Calculated properties

Within PBE0-D3(BJ), gaseous SiH2(C2H4) is found to have a magnitude of the dipole moment of 0.10 D, a HOMO energy, E_HOMO of -6.91 eV, a computed frontier orbital energy gap of 6.81 eV, an E_ZPE of 182.4 kJ/mol, a standard molar entropy S°_m(298 K) of 266 J/(mol K) and a harmonic frequency of the strongest IR band of 2271 cm^-1.

the gas-phase reaction ZnH(vinyl) → Zn + C2H4 was studied in r2SCAN-D4//PBE0-D3(BJ) (remark: not checked against measurements), where its one-step enthalpy of the transition state relative to the reactants at 298 K equals 287.6 kJ/mol.

Within rev-vdW-DF2//r2SCAN+rVV10, HF on the wurtzite ZnO(10-10) facet, hydroxylated with 3.0 terminal and 3.0 bridging OH per nm² and carrying 3.0 H2O per nm² (not dissociated, surface concentration 0.75E14 cm-2) (remark: not checked against measurements; at best metastable, as a reacted form is lower in r2SCAN+rVV10) is found to have an electronic adsorption energy ΔE_ads, exothermic negative of -0.79 eV.

Within r2SCAN, polar orthorhombic (Pca21) Hf0.5Zr0.5O2 with Ga on 6.25% of the cation sites and Ta on 6.25% of the cation sites (stress-free, one quasi-random Hf14Zr14Ga2Ta2O64 cell, uniform polarization reversal through the tetragonal structure) (remark: the same calculation in r2SCAN+rVV10 missed its lab check; real films switch at far lower fields) is found to have an ideal coercive field from the steepest point of the switching energy profile, forward of 8.5 MV/cm and a theoretical intrinsic coercivity from the steepest slope of the polarization-reversal path, backward of 9.9 MV/cm.